DFT results

r²SCAN+rVV10 run on GeTe (No. 216) (remark: doubtful: it includes the strain energy of another functional's geometry) finished: energy relative to the rock-salt phase = 332.8 meV atom⁻¹